First-principles data

Task: estimate the OFR2 result for AgAuLa (#107) (remark: doubtful: it includes the strain energy of another functional's geometry).
Answer: formation energy -0.53 eV per atom

Q: What does HSE give for TaTi$_5$ (#189)?
A: The computed band gap is 0.00 eV.

Q: What does r²SCAN give for Al$_4$Na$_4$As$_3$P (#1) (lattice parameters set to Na$_4$In$_4$As$_3$P values)?
A: The mean distance to the nearest neighbour is 2.728 Å and the mean distance from the Al site to its 4 nearest neighbours is 2.626 Å.

Q: What does HSE give for In$_4$HgP$_4$Te (#160) (remark: doubtful: it includes the strain energy of another functional's geometry)?
A: The formation energy is -0.28 eV per atom.